Ge(100)(2×1)-H, one H atop each dimer atom, etch step (*Ge)2(*GeH)GeF + F(g) → (*Ge)(*GeH)GeF2 + *Ge• (F• breaking the Ge-Ge back bond), cell area 1.28 nm²; rev-vdW-DF2//r2SCAN+rVV10 (remark: not checked against measurements; its electronic state is in doubt); reaction energy from the separated reactants to the product, at the best site found -3.47 eV
the aqueous oxidation of the Si-H bond of SiF3-H by H2SO5, 3 further explicit waters, etchant at 1 mol/L, its parts already together, multistep oxidation; LC-ωPBE-D3(BJ)/SMD//B3LYP-D4 (remark: this method missed its lab check); effective activation Gibbs energy at 25 °C (maximum rise above the lowest preceding minimum, reactants included) 117.3 kJ mol⁻¹; log10 of the pseudo-first-order Eyring rate constant per bond in s⁻¹ at 25 °C and 1 mol/L preassociated etchant -7.8
shorted MFM stack of CoSi$_2$(110)/o-Hf$_{0.5}$Zr$_{0.5}$O$_2$(001) (Pca21)/CoSi$_2$(110), film: 8 cation layers of ordered alloy, electrodes: fluorite-type CoSi$_2$ strained to film, model: abrupt and single-domain, polarization reference: cubic fluorite; LDA on r2SCAN+rVV10 geometries (remark: not checked against measurements); electric field in the film perpendicular to the interfaces (positive in the polarisation direction) 2.4 MV/cm
Ni2Al3 (P-3m1), free-standing 1 nm thick (11-20) film, 5 atomic layers, 300 K, current along [1-100]; RPBE on rescaled r2SCAN geometries (remark: not checked against measurements); width-normalised Sharvin conductance G$_{Sh}$/W 7.35 G₀/nm; area-normalized ballistic conductance 0.560 ×10¹⁵ S/m²; ballistic conductance per area normalized to the bulk value 0.958; conductivity relative to bulk at the same constant relaxation time 0.592
reaction Ru(dmbd)(CO)3* → Ru(dmbd)(CO)2* + CO* on Al-terminated RuAl(100) precovered with 16.1 H per nm², 1.61 nm² cell, dmbd: 2,3-dimethylbutadiene; harmonic transition-state theory on RPBE//rev-vdW-DF2 (remark: the barrier may be too high, as the path starts above the reactants' lowest state; the saddle has no imaginary mode on a rigid slab; may be too fast, as any rise to the separated fragments isn't counted); log10(k$_f$/s⁻¹) at 200 °C 4.6; log10(k$_f$/s⁻¹) at 300 °C 6.0; log10(k$_f$/s⁻¹) at 400 °C 7.0; log10 of the reactive sticking coefficient at 300 °C, neglecting site blocking by the layer -12.6
wurtzite GaN with Li on 8.33% of the cation sites and Ta on 8.33% of the cation sites, stress-free, one quasi-random Ga40Li4Ta4N48 cell, uniform polarization reversal through the layered hexagonal structure; HSE06 on r2SCAN+rVV10 geometries (remark: not checked against measurements); ferroelectric switching barrier 273.0 meV per formula unit
a-InGaZnO$_4$ (6.9 OH/nm²), Hf atom (in C4H12HfN2; bonded to 2 N, and to 3 O of the surface) of the adsorbed product of the step O-H* + O-Hf(NMe2)3* → (O)2Hf(NMe2)2* + HNMe2 (earlier: Hf(NMe2)4 binds at O-H and loses NMe2 as HNMe2), areal coverage of 0.86 per square nanometer; r2SCAN ΔSCF on r2SCAN+rVV10 geometries (remark: not checked against measurements; one small patch, and a learned potential made the glass; the surface is metastable, as it has a lower form; the product may have lower forms; less sure for a transition metal in a compound); Hf 4f7/2 CLS (reference: Hf bonded to 4 N in gas-phase TDMAHf) -0.11 eV; Hf 4f7/2 ΔBE (initial state) relative to Hf bonded to 4 N in gaseous tetrakis(dimethylamino)hafnium 0.59 eV; ΔE$_{FS}$, final-state Hf 4f7/2 shift relative to Hf with 4 N neighbors in free Hf[N(CH3)2]4 -0.70 eV
otherwise Cl-passivated Si(001)-(2 × 1) surface, reaction I* + H* → HI(g) (recombinative desorption) at the two atoms of one dimer (Ge-I and Ge-H), simulation cell of area 2.36 nm²; transition-state theory on r2SCAN+rVV10 (remark: this method missed its lab check on barriers; the products lie above the transition state); log₁₀(k/s⁻¹) for barrier crossing at 400 °C 0.8; log₁₀(k/s⁻¹) for barrier crossing at 600 °C 3.7; log₁₀(k/s⁻¹) for barrier crossing at 800 °C 5.5; log₁₀(k/s⁻¹) for barrier crossing at 1000 °C 6.8
Si2N2O (Cmc21), F on O's site, net spin 0 μB at charge +1 and 1 μB at charge 0; DD-r2SCAN (remark: one charge is never the lowest (negative U); one vibration describes it poorly; such values missed their lab check); dimensionless Huang–Rhys coupling constant S for the defect relaxing in charge state +1 from its charge 0 geometry 49; effective vibrational quantum ħΩ at charge +1 along the generalized coordinate Q between charge states +1 and 0 52 meV; effective vibrational quantum ħΩ at charge 0 along the generalized coordinate Q between charge states +1 and 0 40 meV; emission linewidth at 0 K for hole capture by the 0 charge state 0.64 eV
Si(110), with one H on each top Si atom, etch step (*Si)(*SiH)2Si• + XeF2(g) → (*Si)(*SiH)2SiF + XeF(g) (the dangling bond taking F from XeF2), 1.25 nm² cell; r2SCAN+rVV10 (remark: not checked against measurements); reactant adsorption energy (negative if bound) -0.30 eV
TiN(111) terminated by a full NH layer at the next N lattice sites, reaction N-H* + SiH2(NEt2)2 → N-SiH2(NEt2)* + HNEt2 (first ligand exchange), surface supercell of 0.93 nm²; rev-vdW-DF2//r2SCAN+rVV10 (remark: not checked against measurements; the by-product is still bonded); reaction energy ΔE, separated reactants → adsorbed products (before desorption) 0.09 eV; desorption energy of the volatile product 0.36 eV
4H-SiC(0001), with one OH on each top Si atom, ordered monolayer of the aminosilane C6H17NSi (O-H* + R-SiMe2(NMe2) → O-SiMe2R* + HNMe2, R = ethyl), 2.04 × 10¹⁴ molecules/cm², 1 per cell; BEEF-vdW on rev-vdW-DF2 geometries (remark: this kind of calculation missed its lab check; on the hexagonally stacked one of this polytype's two terraces; such changes were mostly too negative; the uncoated slab has two close forms, which differ in work function); change in work function after coating, taken as the vacuum-level step with band bending neglected 0.05 eV
non-crystalline Ga-Zn oxide of metal composition Ga:Zn = 1:2, Zn atom (bonded to 4 O; 3.52 Å from the defect) at interstitial H (charge +1; as a hydroxyl; nearest metals Ga at 2.5 Å, Zn at 2.5 Å, Zn at 2.8 Å, Ga at 3.0 Å and Zn at 3.3 Å); r²SCAN (remark: not checked against measurements; a learned potential made the glass; includes a lasting rearrangement of the glass; without the cell's charged background, about 0.2 eV higher per unit of positive charge; with the core hole its sign may differ); Zn 1s BE shift (initial state only) vs. mean Zn BE of the defect-free film 0.54 eV; initial-state Zn 1s core-level shift (CLS) from the same atom's binding energy in the pristine structure -0.07 eV
adsorbate-free α-Al$_2$O$_3$(1$\bar{1}$02), etch step *OH + *OH → *O + H2O(g) (H2O forming from OH and a neighbouring OH; once the site has reacted with 2 HF), in-plane cell area of 1.22 nm²; r2SCAN+rVV10; calculated E$_{gap}$ (thin slab, incl. surface states, TS) 4.70 eV; calculated gap between the highest occupied and lowest unoccupied levels of the thin slab, surface states included, after the step and loss of any gaseous product 3.96 eV
Si–N bond cleavage by aqueous OH⁻ in the silicon nitride cluster model Si(OH)$_3$-NHSi(NH$_2$)$_3$, explicit solvation by 3 further H2O, 1 mol dm⁻³ etchant, by an associative mechanism; PBE0-D3(BJ)/SMD//B3LYP-D4 (remark: this method missed its lab check; the change with temperature is unreliable; ωB97M-V's Si-N barriers are far below those from measured etch rates); log10 k (Eyring, per bond, k in s⁻¹, 80 °C, 1 M etchant) 3.1
Ru_i in amorphous WO$_3$, averaged over cells with only the lowest-energy site of each counted; PBEsol on r2SCAN geometries (remark: not checked against measurements; a learned potential made the glass; this method may prefer other sites); E(3+/2+) - E$_{VBM}$ 1.42 eV
Ti_i in amorphous Ru$_{46}$W$_{28}$N$_{26}$, initially placed in the largest voids and relaxed, averaged over sites; r²SCAN (remark: this method missed its lab check; a learned potential made the glass; other atoms move most in some hops; some hops don't start from their lowest state; the glass settled further at some sites; single hops understate the barrier to diffusion); E$_m$ of the easiest single hop 1.26 eV; solution energy at the transition state of the lowest-barrier hop (bulk Ti reference) -0.50 eV
elementary step Ta(CH$_3$)$_3$(NH$_3$)Cl$_2$* → Ta(CH$_3$)$_3$(NH$_2$)Cl$_2$* + H* on the N-terminated (10$\bar{1}$1) surface of ε-phase TaN; harmonic transition-state theory on r2SCAN+rVV10//rev-vdW-DF2 (remark: the same calculation in rev-vdW-DF2 missed its lab check on barriers; the barrier may be far too high, as the path may not begin at the reactant's lowest pose; only an estimate, as no saddle converged; further bonds break past the saddle); log10(k$_f$/s⁻¹) at 200 °C 1.2; log10(k$_f$/s⁻¹) at 300 °C 3.4; log10(k$_f$/s⁻¹) at 400 °C 5.0
SiO$_2$(101) (α-cristobalite, 4.9 single silanols/nm²), reaction O-Zr(NMe2)(OH)2* + H2O → O-Zr(OH)3* + HNMe2 (co-reactant's ligand exchange; following O-H* + Zr(NMe2)4 → O-Zr(NMe2)3* + HNMe2 and then O-Zr(NMe2)3* + H2O → O-Zr(NMe2)2(OH)* + HNMe2 and then O-Zr(NMe2)2(OH)* + H2O → O-Zr(NMe2)(OH)2* + HNMe2; the grafted Zr is bonded to one O and one OH of the surface), simulation cell of area 1.63 nm²; RPBE//r2SCAN+rVV10 (remark: not checked against measurements); reactant adsorption energy (negative if bound) -0.39 eV; reaction energy with reactants and products at infinite separation -0.65 eV; ΔE (separated reactants → adsorbed products, before desorption) -0.83 eV; energy of desorption of the volatile reaction product 0.18 eV
bare W(110) surface, surface W atom (bonded to 10 W, and to C of the adsorbate; level with the adsorbate-free surface's top heavy atom; one of 4 alike) beside reacted CF3 (split into CF (on W) and 2 × F (on W)), areal coverage of 0.88 per square nanometer; PBEsol ΔSCF on r2SCAN+rVV10 geometries (remark: its lab check passed, but had no case like this; other products may be lower); W 4f7/2 binding energy (referenced to the Fermi level, calibrated to one measured line) 31.17 eV; ΔBE(W 4f7/2) vs. the substrate peak -0.23 eV
gaseous Cr(CO)4(PMe3), name: tetracarbonyl(trimethylphosphine)chromium; binary-encounter-Bethe (BEB) theory on G0W0 levels//ωB97X-D3(BJ) (remark: not checked against measurements); total electron ionization cross section at 50 eV 27.7 Å²; total electron ionization cross section at 70 eV 30.0 Å²; total electron ionization cross section at 100 eV 29.9 Å²; total electron ionization cross section at 200 eV 24.7 Å²; total electron ionization cross section at 500 eV 15.0 Å²; total electron ionization cross section at 1000 eV 9.22 Å²
the reaction NiCp(NO)* → Ni(NO)* + (Cp)* on Ni/Si-terminated NiSi(111) precovered with 1.9 (Cp) per nm², 1.54 nm² cell; RPBE//rev-vdW-DF2 (remark: the surface itself rearranges; only an estimate, as no saddle converged; the clean surface's cell may differ in width); change in apparent activation energy relative to the clean surface, both measured from the gas phase 0.26 eV
monoclinic hafnium(IV) oxide (No. 14), $\mathrm{S_{O}}$-$\mathrm{V_{O}}$ pair, charge -1, spin 1/2, on the O site with 3 Hf at a mean 2.08 Å and the O site with 3 Hf at a mean 2.08 Å, about C1 symmetry, nucleus: S with 4 Hf at 2.37 to 3.03 Å and 1 O at 2.72 Å, part of the defect, 2.37 Å from the atom with the most spin; HSE (remark: this charge is never the stable one); ³³S NQCC -6.06 MHz; asymmetry parameter η 0.88; spin density integrated over the atom's Voronoi cell 0.036 electrons; atomic s spin population ρ$_s$ (PAW sphere) -0.001 electrons; local p-channel spin population (PAW-sphere projection) -0.003 electrons; integrated d spin density inside the atomic PAW sphere 0.009 electrons
GeH(GeH$_3$)(OH)-GeH$_3$ as a germanium cluster model, Ge-Ge bond oxidized by H$_2$O$_2$(aq) with NH$_3$(aq), 3 additional explicit water molecules, 1 M preassociated etchant, single-step oxidation; r2SCAN-D4/SMD//B3LYP-D4 (remark: this method missed its lab check; ωB97M-V's barriers for Ge and SiGe are far above those from measured etch rates); effective activation Gibbs energy at 25 °C (maximum rise above the lowest preceding minimum, reactants included) 68.7 kJ mol⁻¹; log10 of the pseudo-first-order Eyring rate constant per bond in s⁻¹ at 25 °C and 1 mol/L preassociated etchant 0.8
gas-phase dissociation ZrCl(NMe2)2⁺ → ZrCl(NMe2) + NMe2⁺ (rearranged); ωB97M-V//ωB97X-D3(BJ) (remark: not checked against measurements; a ground state's spin is unsure); dissociation energy D_0 3.85 eV
zinc-blende gallium monoarsenide, $\mathrm{Pt_{Ga}}$, charge 0, spin 3/2, about Td symmetry, nucleus: Ga with 4 As at 2.45 to 2.46 Å, 3.99 Å from the atom with the most spin, mean of 12 alike; r2SCAN on HSE06 geometries (remark: the ground state is unsure); spin density integrated over the atom's Voronoi cell 0.026 electrons
wurtzite aluminium nitride (No. 186), $\mathrm{Be_{Al}}$-$\mathrm{Ga_{Al}}$ pair, charge -1, atom: Ga with 4 N at 1.93 to 1.97 Å, part of the defect; PBEsol ΔSCF on r2SCAN geometries (remark: such values missed their lab check, which had only other elements); Ga 2p BE shift referenced to the gallium-on-aluminum defect with charge 0 -0.57 eV
Me-amd* + O* → CH$_3$NC(CH$_3$)NCH$_2$* + OH* on Co(0001), Me-amd: N,N'-dimethylacetamidinate; harmonic transition-state theory on optB88-vdW//rev-vdW-DF2 (remark: the same calculation in rev-vdW-DF2 missed its lab check on barriers); log10 of the forward rate coefficient in s⁻¹ per surface site at 200 °C, for unit coverages of the reactants 0.5; log10 of the forward rate coefficient in s⁻¹ per surface site at 300 °C, for unit coverages of the reactants 2.7; log10 of the forward rate coefficient in s⁻¹ per surface site at 400 °C, for unit coverages of the reactants 4.3; log₁₀(k_−1/s⁻¹), reverse step, per site with θ = 1 for each reacting adsorbate, T = 300 °C 4.4
clean InP(110) slab, etch step *PH2 + *PH → *P + PH3(g) (PH3 forming from PH2 and a neighbouring PH; once the site has reacted with 3 HCl), cell area 1.47 nm²; r2SCAN+rVV10 (remark: not checked against measurements; the initial surface may have a lower form; the reference surface relaxed to a lower form); reaction energy including product desorption 1.37 eV; E$_{rxn}$ to the adsorbed product state 0.16 eV
InGaZnO$_4$:Re (R3m, 11.1% substitution on the Ga site, [Re] = 1.4×10²¹ cm⁻³), gallium and zinc occupying different crystal layers, neutral dopant superlattice, r2SCAN cell parameters of the undoped host, site symmetry m (C$_s$), SOC excluded; LAK on r2SCAN geometries (remark: not checked against measurements; another form is close in energy, and other methods may prefer it); calculated first moment of the majority-spin Re d-derived in-gap band, measured from the VBM 1.31 eV; calculated onset of the majority-spin Re d-derived gap states above the VBM 1.07 eV; calculated top of the majority-spin Re d impurity band in the band gap, measured from the valence band maximum 1.49 eV; filling of the majority-spin Re d level in the gap 100 %; share on Re of the majority-spin Re d level in the gap 64 %
non-crystalline Ga-Zn oxide of metal composition Ga:Zn = 5:1, Ga atom (bonded to 4 O; 3.66 Å from the defect) at an O vacancy holding one H (charge +1; as H on metal; the missing O was bonded to 3 Ga; nearest metals Ga at 1.8 Å, Ga at 2.1 Å, Ga at 2.9 Å, Ga at 3.1 Å and Ga at 3.7 Å); LAK on r2SCAN geometries (remark: such values missed their lab check; a learned potential made the glass; includes a lasting rearrangement of the glass); C_Q(⁷¹Ga) 7.8 MHz
oxygen-doped silicon (Fd-3m) with a substitutional dopant concentration of 7.7×10²⁰ cm⁻³ (1.56 at.%), periodic array of neutral dopants, at the undoped r2SCAN lattice, lowest competing form, site symmetry 3m; r²SCAN (remark: not checked against measurements); ΔE vs. the preferred mm2-site-symmetry configuration 0.42 eV; average O nearest-neighbor distance 2.214 Å; shortest O nearest-neighbor distance 1.924 Å; longest O nearest-neighbor bond length 3.083 Å; distance of O from the ideal lattice position 0.73 Å